{"compound": "volume diffusion of chlorine in iridium", "method": "DFT (PBEsol)", "remark": "the same calculation in r2SCAN missed its lab check", "migration barrier of the pair of substitutional Cl and a vacancy on Ir sites [eV]": 3.26}